First-principles data

low-density amorphous structure of InGaZnO4 at 4.75 grams per cubic centimetre, O atom (neighbours Zn at 1.95 Å (which has 3 O), Zn at 2.09 Å (3 O), In at 2.15 Å (5 O), In at 2.18 Å (5 O); 2.77 Å from the defect) at an O vacancy holding one H (charge -1; as H on metal; the missing O was bonded to 1 In and 3 Zn; nearest metals Zn at 1.7 Å, In at 2.0 Å, Zn at 2.3 Å, Zn at 3.1 Å and Zn at 3.2 Å)
functional: LAK on r2SCAN geometries
remark: such values missed their lab check; a learned potential made the glass; it may ionize in a larger cell; metals trap two of the electrons, and in HSE06 such forms are almost never as stable as charge +1; the sign means little, as η is near 1
oxygen-17 quadrupolar coupling C_Q: -1.89 MHz
EFG asymmetry parameter η: 0.94